compound & space group & system & theory & remark & result \\
\hline
bare 4H-polytype SiC(11-20) & - & C atom (in C2H3O2; bonded to 2 O and C, and to C of the surface) of reacted acetic acid (split into C2H3O2 (on C and Si) and H (on C)), 0.93 nm⁻² coverage & r2SCAN+rVV10 & other products may be lower & bond length d(C-O) 1.43 Å; bond length d(C-C) 1.51 Å; C–C(surface) bond distance 1.60 Å; height z (z = 0 at the top heavy atom of the adsorbate-free surface) 1.2 Å \\
o-hafnium oxide & No. 29 & C substitutional on O (CO), charge state +1, 4-fold coordinated O site, C1 symmetry & DFT-r2SCAN & - & bond length r(C–O) in the defect centre 1.458 Å; total spin magnetic moment 1 μ_B \\
monoclinic zirconia & No. 14 & C substitutional on O paired with a La substitutional on Zr (CO–LaZr), charge state 0, 4-fold coordinated O site, C1 symmetry & DFT-r2SCAN & - & bond length r(C–O) in the defect centre 1.395 Å; total spin magnetic moment 1 μ_B \\
clean (10-10)-oriented AlN surface & - & C atom (in C6O5W; bonded to O and W; one of 4 alike) of reacted W(CO)6 (split into C6O5W (on Al and N) and O (on Al)), 1.08 nm⁻² coverage & r2SCAN+rVV10 & other products may be lower & bond length d(C-O) 1.14 Å; bond length d(C-W) 2.03 Å; height z (z = 0 at the top heavy atom of the adsorbate-free surface) 3.4 Å \\
HZO & No. 7 & C substitutional on O paired with an Y substitutional on Hf (CO–YHf), orthorhombic (polar), (001) planes occupied alternately by Hf and Zr, defect charge -1, O site with CN = 4, C1 local symmetry & PBEsol at r2SCAN's lattice & - & bond length r(C–O) in the defect centre 1.550 Å \\
bare Pt(111) surface & - & C atom (bonded to O and Mo, and to Pt of the surface; one of 3 alike) of intact adsorbed Mo(CO)6, 0.94 nm⁻² coverage & r2SCAN+rVV10 & at best metastable, as a reacted form is lower & bond length d(C-O) 1.17 Å; bond length d(C-Mo) 2.30 Å; distance from adsorbate C to the bonded surface Pt atom 1.94 Å; height z (z = 0 at the top heavy atom of the adsorbate-free surface) 2.1 Å \\
(0001) surface of β-Si3N4 with NH2 and NH coverages of 6.0 and 6.0 nm⁻² & - & C atom (in a molecule with no bond to the surface; bonded to O and 2 C; one of 2 alike) of intact adsorbed 2,2,6,6-tetramethyl-3,5-heptanedione (enol), 0.67 nm⁻² coverage & r2SCAN+rVV10 & - & bond length d(C-O) 1.26 Å; smallest bonded C–C distance 1.43 Å; longest C–C bond 1.53 Å; height z (z = 0 at the top heavy atom of the adsorbate-free surface) 3.3 Å \\